Computed values

| compound | space group | case | functional | remark | result |
|---|---|---|---|---|---|
| SiC (carborundum) | F-43m | copper on the silicon sublattice at the Si-core Lomer dislocation, Burgers vector 1/2⟨110⟩, line along ⟨110⟩, glide plane (001), core structure: 5/7 ring, one defect per 12.3 Å of line | DFT-r2SCAN | this method missed its lab check in Si; the crystal between the cell's cores is strongly sheared | defect–dislocation binding energy at E_F = E_V + 0.34 eV, positive for attraction 1.24 eV; defect–dislocation binding energy at E_F = E_V + 1.66 eV, positive for attraction 1.38 eV |
| GaAs (gallium monoarsenide) | F-43m | substitutional Te on the As site at the Ga core of the Lomer edge dislocation, Burgers vector 1/2⟨110⟩, line along ⟨110⟩, glide plane (001), core structure: 5/7 ring, one defect per 16.0 Å of line | HSE06 on r2SCAN geometries | the same calculation in r2SCAN missed its lab check in Si; includes the potential of a charged line, which depends on the cell; the crystal between the cell's cores is strongly sheared | defect–dislocation binding energy at E_F = E_V + 0.28 eV, positive for attraction 0.79 eV; defect–dislocation binding energy at E_F = E_V + 0.69 eV, positive for attraction 0.79 eV |